Calculated properties

titanium tantalum aluminum carbide Ti3TaAl2C2 in P3m1, (11-20) surface, 6.1 Å film | optB88-vdW | density of states N(E) averaged over approximately E_F ± 0.2 eV 0.660 states/eV per atom